compound; case; method; remark; result
Σ3 (111)[1-10] symmetric tilt CSL boundary in CsCl-type RhAl with Rh substituted by W; one solute atom per 0.61 nm²; r2SCAN; "not checked against measurements; the fracture surfaces are metastable"; "Rice-Wang change in the work of separation per solute atom (negative if embrittling) (solute at its most stable site on either fracture surface) 0.26 eV; change in the work of separation per area (solute at its most stable site on either fracture surface) 0.07 J/m²; free-surface segregation energy from a substitutional site in bulk RhAl (negative if bound) (solute at its most stable site on either fracture surface) -0.59 eV"
O at the Σ5 (001) twist grain boundary in fcc Ir; one solute atom per 0.74 nm²; r2SCAN; only its sign was checked against measurements; "Rice-Wang change in the work of separation per solute atom (negative if embrittling) (solute at its most stable site on either fracture surface) -2.51 eV; change in the work of separation per area (solute at its most stable site on either fracture surface) -0.54 J/m²"
N-doped Σ7 (321)[-111] symmetric tilt grain boundary in fcc Rh; one solute atom per 0.81 nm²; RPBE; only its sign in r2SCAN was checked against measurements; Rice-Wang change in the work of separation per solute atom (negative if embrittling) (solute at its most stable site on either fracture surface) -1.48 eV
Cl substituting for Si at the Σ5 (310)[001] symmetric tilt grain boundary in fluorite CoSi2; one solute atom per 0.89 nm²; RPBE; "not checked against measurements; a lower, rearranged form isn't counted; the host has moments that may be an artifact; the fracture surfaces are metastable"; Rice-Wang change in the work of separation per solute atom (negative if embrittling) (solute left where the cleavage finds it) -2.41 eV
sulfur at the coincidence-lattice interface of molybdenum (110) with the aluminum-terminated (0001) face of α-phase Al2O3; one solute atom per 0.77 nm², matched at 11:4 surface cells, rotated by 7.1°, Al2O3 strained by 2.4% and -3.9%; r2SCAN; "this method missed its lab check; an idealized interface, with no sites tried inside the Al2O3; the cell's two interfaces act on each other across the thin layer"; "Rice-Wang change in the work of separation per solute atom (negative if embrittling) (solute on the Mo fracture surface) -1.96 eV; change in the work of separation per area (solute on the Mo fracture surface) -0.41 J/m²"
Σ3 (112)[1-10] symmetric tilt CSL boundary in CsCl-type IrAl with Ir substituted by Co; one solute atom per 0.88 nm²; PBEsol; not checked against measurements; Rice-Wang change in the work of separation per solute atom (negative if embrittling) (solute at its most stable site on either fracture surface) 0.23 eV
C54 TiSi2 with Ru substituted on Si sites at the (131) twin boundary; one solute atom per 0.73 nm², with a the shortest axis and c the longest; RPBE; not checked against measurements; Rice-Wang change in the work of separation per solute atom (negative if embrittling) (solute left where the cleavage finds it) 0.53 eV
Cl at the Rh/β-Si3N4 coincidence phase boundary, (111) plane of Rh against (0001) plane of β-Si3N4; one solute atom per 1.56 nm², matched at 25:3 surface cells, rotated by 30°, Si3N4 strained by 2% and 2%; RPBE; "the same calculation in r2SCAN missed its lab check; an idealized interface, with no sites tried inside the Si3N4; includes a transfer of charge that parted faces wouldn't have"; Rice-Wang change in the work of separation per solute atom (negative if embrittling) (solute on the Si3N4 fracture surface) -2.67 eV
RuAl(110) / TaN(0001) (WC type, Ta-terminated) coincidence interface containing interstitial O; one solute atom per 1.51 nm², matched at 6:10 surface cells, rotated by 24.7°, TaN strained by 1.6% and -0.5%; RPBE; "the same calculation in r2SCAN missed its lab check; an idealized interface, with no sites tried inside the TaN; the conductor would break within itself first"; Rice-Wang change in the work of separation per solute atom (negative if embrittling) (solute on the TaN fracture surface) -3.07 eV
S in place of Si at the Σ = 5 (310) symmetric tilt grain boundary (tilt axis [001]) in fluorite NiSi2; one solute atom per 0.92 nm²; r2SCAN; "not checked against measurements; the fracture surfaces are metastable; the cut leaves faces that lie above the crystal's plain ones"; "Rice-Wang change in the work of separation per solute atom (negative if embrittling) (solute left where the cleavage finds it) -0.84 eV; change in the work of separation per area (solute left where the cleavage finds it) -0.15 J/m²; free-surface segregation energy from a substitutional site in bulk NiSi2 (negative if bound) (solute left where the cleavage finds it) -1.92 eV"
copper at the coincidence-lattice interface of rhodium (111) with the oxygen-terminated (0001) face of α-quartz SiO2; one solute atom per 0.81 nm², matched at 13:4 surface cells, rotated by 13.9°, SiO2 strained by -1.5% and -1.5%; r2SCAN; "this method missed its lab check; an idealized interface, with no sites tried inside the SiO2; the host has moments that may be an artifact; the fracture surfaces are metastable; the bare oxygen-rich face may have a lower form"; "Rice-Wang change in the work of separation per solute atom (negative if embrittling) (solute on the Rh fracture surface) -0.53 eV; change in the work of separation per area (solute on the Rh fracture surface) -0.10 J/m²"
solute Si at the Mo(110)/bcc-Ta(110) CSL heterointerface; one solute atom per 0.63 nm², matched at 9:8 surface cells, rotated by 19.5°, Ta strained by 1.1% and 1.1%; RPBE; "the same calculation in r2SCAN missed its lab check; an idealized interface, with no sites tried inside the Ta; an atom of the conductor has entered the other material"; Rice-Wang change in the work of separation per solute atom (negative if embrittling) (solute on the Ta fracture surface) -0.34 eV
H interstitial at the coincidence-site-lattice interface between Al3Sc(111) and O-terminated α-SiO2(0001) (quartz); one solute atom per 0.87 nm², matched at 3:4 surface cells, rotated by 30°, SiO2 strained by 1.7% and 1.7%; PBEsol; "the same calculation in r2SCAN missed its lab check; an idealized interface, with no sites tried inside the SiO2; the partner has distorted; a lower structure may exist; the conductor would break within itself first; the fracture surfaces are metastable; the bare oxygen-rich face may have a lower form"; Rice-Wang change in the work of separation per solute atom (negative if embrittling) (solute on the Al3Sc fracture surface) -0.05 eV
Al segregated at the Σ9 (114)[1-10] symmetric tilt grain boundary in bcc Mo; one solute atom per 0.84 nm²; PBEsol; only its sign in r2SCAN was checked against measurements; Rice-Wang change in the work of separation per solute atom (negative if embrittling) (solute left where the cleavage finds it) -0.78 eV
Sc solute atom at the [1-10]-axis Σ11 symmetric tilt CSL boundary on the (113) plane of fcc Cu; one solute atom per 0.85 nm²; PBEsol; only its sign in r2SCAN was checked against measurements; Rice-Wang change in the work of separation per solute atom (negative if embrittling) (solute at its most stable site on either fracture surface) -0.24 eV
Au at the Cu/β-Si3N4 coincidence phase boundary, (111) plane of Cu against (0001) plane of β-Si3N4; one solute atom per 0.50 nm², matched at 9:1 surface cells, rotated by 0°, Si3N4 strained by -0.3% and -0.3%; PBEsol; "the same calculation in r2SCAN missed its lab check; an idealized interface, with no sites tried inside the Si3N4; the conductor would break within itself first; the fracture surfaces are metastable; includes a transfer of charge that parted faces wouldn't have"; Rice-Wang change in the work of separation per solute atom (negative if embrittling) (solute on the Si3N4 fracture surface) 1.14 eV
Cl substituting for Co at the coincidence interface of Si-terminated CoSi2(111) with two sheets of graphene; one solute atom per 1.10 nm², matched at 3:7 surface cells, rotated by 10.9°, graphene strained by 0.1% and 0.1%; r²SCAN+rVV10; "the same calculation in r2SCAN missed its lab check; an idealized interface, with no sites tried inside the graphene"; "Rice-Wang change in the work of separation per solute atom (negative if embrittling) (solute on the CoSi2 fracture surface) -0.84 eV; change in the work of separation per area (solute on the CoSi2 fracture surface) -0.12 J/m²"
Ni at the coincidence interface of Rh(111) with Ti-terminated TiN(111); one solute atom per 1.00 nm², matched at 16:13 surface cells, rotated by 13.9°, TiN strained by -0.4% and -0.4%; RPBE; "the same calculation in r2SCAN missed its lab check; an idealized interface, with no sites tried inside the TiN; the conductor would break within itself first"; Rice-Wang change in the work of separation per solute atom (negative if embrittling) (solute on the TiN fracture surface) -0.05 eV
O (interstitial) at the CSL interface between MoSi2(110) (tetragonal) and TaN(0001) (WC prototype, N-terminated); one solute atom per 0.71 nm², matched at 4:9 surface cells, rotated by 0.1°, TaN strained by 2.8% and 2.5%; r2SCAN; "this method missed its lab check; an idealized interface, with no sites tried inside the TaN; the fracture surfaces are metastable; the host has moments that may be an artifact"; "Rice-Wang change in the work of separation per solute atom (negative if embrittling) (solute on the MoSi2 fracture surface) -0.51 eV; change in the work of separation per area (solute on the MoSi2 fracture surface) -0.12 J/m²"
sulfur at the coincidence-lattice interface of molybdenum (110) with the oxygen-terminated (0001) face of α-quartz SiO2; one solute atom per 1.19 nm², matched at 17:6 surface cells, rotated by 4.7°, SiO2 strained by -0.9% and -4.3%; PBEsol; "the same calculation in r2SCAN missed its lab check; an idealized interface, with no sites tried inside the SiO2; the partner has distorted; the conductor would break within itself first; the fracture surfaces are metastable; the bare oxygen-rich face may have a lower form"; Rice-Wang change in the work of separation per solute atom (negative if embrittling) (solute on the Mo fracture surface) -2.07 eV
Mg_Al at the Σ5 (310)[001] STGB of CsCl-type NiAl; one solute atom per 0.78 nm²; PBEsol; not checked against measurements; Rice-Wang change in the work of separation per solute atom (negative if embrittling) (solute left where the cleavage finds it) -0.04 eV
interfacial S in the Cu(111)/Ti-TiN(111) coincidence interface (Ti-terminated TiN); one solute atom per 0.66 nm², matched at 4:3 surface cells, rotated by 30°, TiN strained by -2.4% and -2.4%; RPBE; "the same calculation in r2SCAN missed its lab check; an idealized interface, with no sites tried inside the TiN; the conductor would break within itself first"; Rice-Wang change in the work of separation per solute atom (negative if embrittling) (solute on the Cu fracture surface) -0.85 eV
Σ5 (210)[001] symmetric tilt CSL boundary in L1₂ Al3Sc with Al substituted by Zn; one solute atom per 1.12 nm²; RPBE; not checked against measurements; Rice-Wang change in the work of separation per solute atom (negative if embrittling) (solute at its most stable site on either fracture surface) 0.08 eV
interstitial hydrogen at the (110) twin boundary in NiSi (MnP structure type); one solute atom per 0.68 nm²; RPBE; "not checked against measurements; the fracture surfaces are metastable"; Rice-Wang change in the work of separation per solute atom (negative if embrittling) (solute at its most stable site on either fracture surface) -1.26 eV
Zn-segregated Mo(001)/TiN(001) coincidence interface; one solute atom per 0.79 nm², matched at 8:9 surface cells, rotated by 45°, TiN strained by -0.7% and -0.7%; PBEsol; "the same calculation in r2SCAN missed its lab check; an idealized interface, with no sites tried inside the TiN"; Rice-Wang change in the work of separation per solute atom (negative if embrittling) (solute on the TiN fracture surface) 2.56 eV
F at the (10-12)[1-210] symmetric tilt grain boundary in hcp Ru; one solute atom per 0.69 nm²; PBEsol; only its sign in r2SCAN was checked against measurements; Rice-Wang change in the work of separation per solute atom (negative if embrittling) (solute left where the cleavage finds it) -2.92 eV
interstitial C at the metastable form of the coincidence interface of Al-terminated θ-CuAl2(001) with Ta-terminated WC-type TaN(0001); one solute atom per 1.08 nm², matched at 3:15 surface cells, rotated by 15°, TaN strained by 0.1% and -3.7%; RPBE; "the same calculation in r2SCAN missed its lab check; an idealized interface, with no sites tried inside the TaN; the clean interface may be only metastable; the conductor would break within itself first; the fracture surfaces are metastable"; Rice-Wang change in the work of separation per solute atom (negative if embrittling) (solute on the CuAl2 fracture surface) -0.25 eV
Cl substituting for Co at the coincidence interface of Si-terminated CoSi2(111) with bcc Ta(110); one solute atom per 1.22 nm², matched at 5:8 surface cells, rotated by 24.7°, Ta strained by 0.5% and -1.5%; RPBE; "the same calculation in r2SCAN missed its lab check; an idealized interface, with no sites tried inside the Ta; the conductor would break within itself first"; Rice-Wang change in the work of separation per solute atom (negative if embrittling) (solute on the CoSi2 fracture surface) -2.91 eV
Si at the Ir/β-Si3N4 coincidence phase boundary, (111) plane of Ir against (0001) plane of β-Si3N4; one solute atom per 1.60 nm², matched at 25:3 surface cells, rotated by 30°, Si3N4 strained by 3.2% and 3.2%; r2SCAN; "this method missed its lab check; an idealized interface, with no sites tried inside the Si3N4; includes a transfer of charge that parted faces wouldn't have"; "Rice-Wang change in the work of separation per solute atom (negative if embrittling) (solute on the Si3N4 fracture surface) 1.67 eV; change in the work of separation per area (solute on the Si3N4 fracture surface) 0.17 J/m²"
Co at the Ru(0001)/Si-terminated 3C-SiC(111) coincidence interface; one solute atom per 0.76 nm², matched at 4:3 surface cells, rotated by 30°, SiC strained by 1.4% and 1.4%; RPBE; "the same calculation in r2SCAN missed its lab check; an idealized interface, with no sites tried inside the SiC; includes a transfer of charge that parted faces wouldn't have"; Rice-Wang change in the work of separation per solute atom (negative if embrittling) (solute on the SiC fracture surface) 0.08 eV
Cl occupying Al sites at the coincidence-lattice interface of Al3Sc(111) against N-terminated TiN(111); one solute atom per 0.87 nm², matched at 1:4 surface cells, rotated by 0°, TiN strained by -3.4% and -3.4%; r2SCAN; "this method missed its lab check; an idealized interface, with no sites tried inside the TiN; the fracture surfaces are metastable; the conductor would break within itself first"; "Rice-Wang change in the work of separation per solute atom (negative if embrittling) (solute on the TiN fracture surface) -1.38 eV; change in the work of separation per area (solute on the TiN fracture surface) -0.25 J/m²"
interfacial S in the Ir(111)/Ti-TiN(111) coincidence interface (Ti-terminated TiN); one solute atom per 1.02 nm², matched at 16:13 surface cells, rotated by 13.9°, TiN strained by 0.8% and 0.8%; r2SCAN; "this method missed its lab check; an idealized interface, with no sites tried inside the TiN; the conductor would break within itself first"; "Rice-Wang change in the work of separation per solute atom (negative if embrittling) (solute on the TiN fracture surface) -5.29 eV; change in the work of separation per area (solute on the TiN fracture surface) -0.83 J/m²"